{"formula": "monoclinic Dy2Sc3S6 (dysprosium scandium sulfide)", "sg": "C2/m, No. 12", "xc": "DFT (PBEsol)", "f-electron excitation energy to the unoccupied bands in the Hubbard-I approximation [eV]": 4.8}